DFT results

[HSE06-D3(BJ)//r2SCAN+rVV10] amorphous SiO2 surface with an OH density of 4.1 nm⁻², reaction [C7H17NO2Si]H* + Hf(NMe2)4 → [C7H17NO2Si]Hf(NMe2)3* + HNMe2 (Hf(NMe2)4 = tetrakis(dimethylamido)hafnium) at a full inhibitor layer of (3-aminopropyl)triethoxysilane (bound by APTES + H* → SiC7H18NO2* + C2H6O; 1.4 per nm²), less one molecule per cell,, 1.45 nm² surface unit cell (remark: not checked against measurements; one patch of a glass that a learned potential made; the slab has a lower form): transition-state energy (relative to the separated reactants) = -0.28 eV
[rev-vdW-DF2//r2SCAN+rVV10] amorphous Al2O3 surface with an OH density of 7.2 nm⁻², reaction O-H* + Hf(MeCp)2Me(OMe) → O-Hf(MeCp)2(OMe)* + CH4 (Hf(MeCp)2Me(OMe) = methoxo(methyl)bis(methylcyclopentadienyl)hafnium), 2.22 nm² surface unit cell (remark: r2SCAN+rVV10 missed its lab check on barriers; one patch of a glass that a learned potential made; the slab has a lower form): transition-state energy (relative to the separated reactants) = -0.55 eV
[rev-vdW-DF2//r2SCAN+rVV10] bare Ru(0001), reaction CoCp(CO)2 → Co(C5H5)(CO)* + CO* (CoCp(CO)2 = dicarbonyl(cyclopentadienyl)cobalt) at a full inhibitor layer of (dimethylamino)trimethylsilane (bound by SiMe3(NMe2) → SiC5H14N* + ½ H2; 1.9 per nm²), less one molecule per cell,, 1.57 nm² cell (remark: not checked against measurements): transition-state energy (relative to the separated reactants) = -2.76 eV
[optB88-vdW//r2SCAN+rVV10] bare W(110), reaction [C5H4N]* + Mo(PhEt)2 → [C5H4N]Mo(PhEt)* + PhEt (Mo(PhEt)2 = bis(ethylbenzene)molybdenum) at a full inhibitor layer of pyridine (bound by pyridine → C5H4N* + ½ H2; 4.7 per nm²), less one molecule per cell,, 1.48 nm² cell (remark: not checked against measurements; a structure isn't fully relaxed; from a constrained structure, not a true saddle; the top may be a constrained point on the way into the layer): transition-state energy (relative to the separated reactants) = 1.74 eV
[rev-vdW-DF2//r2SCAN+rVV10] amorphous HfO2 surface with an OH density of 6.7 nm⁻², reaction O-H* + HfCl4 → O-HfCl3* + HCl at a full inhibitor layer of butylamine (bound by BuNH2 + OH* → C4H10N* + H2O; 4.2 per nm²), less one molecule per cell,, 1.19 nm² surface unit cell (remark: not checked against measurements; an unconfirmed saddle; one patch of a glass that a learned potential made): transition-state energy (relative to the separated reactants) = -0.71 eV, activation barrier (from the adsorbed state) = 1.00 eV, shift of the transition-state energy by the inhibitor (inhibited less uninhibited surface, each at its best site) = 0.61 eV
[r2SCAN on r2SCAN+rVV10 geometries] Si3N4 (amorphous), reaction Si-N + H2S → Si-SH + H-N of one molecule with one Si-N bond, single typical site: bond length 1.65 Å, Si under attack with 4 N neighbors, departing N with 2 Si neighbors and a bond angle of 129° (remark: barely checked against measurements; a learned potential made the glass; other bonds change too; probably about 0.2 eV too low, to judge by coupled cluster on molecules; the highest of 2 saddles; the attacked bond doesn't fully break; the search may have missed a lower form): transition-state energy (relative to the free gas and the empty glass) = 5.14 eV, activation barrier (from the molecule's lowest state beside the bond) = 0.70 eV
[r2SCAN+rVV10] bare Cu(111), reaction [C4H9O3P]H* + Hf(MeCp)2Me(OMe) → [C4H9O3P]Hf(MeCp)2(OMe)* + CH4 (Hf(MeCp)2Me(OMe) = methoxo(methyl)bis(methylcyclopentadienyl)hafnium) at a full inhibitor layer of butylphosphonic acid (bound by BuPO3H2 → PC4H10O3* + ½ H2; 5.4 per nm²), 1.48 nm² cell (remark: not checked against measurements; from a constrained structure, not a true saddle): transition-state energy (relative to the separated reactants) = 4.55 eV, activation barrier (from the adsorbed state) = 5.11 eV